Hf2NiSi2(1 0 0) surface (space group P4/mbm), 9.2 Å slab by DFT (PBEsol) → surface energy 2.30 J m⁻²
CoGa2Al6 (space group Immm), (001) surface, 12.5 Å film by DFT (PBEsol) → surface energy 1.00 J m⁻²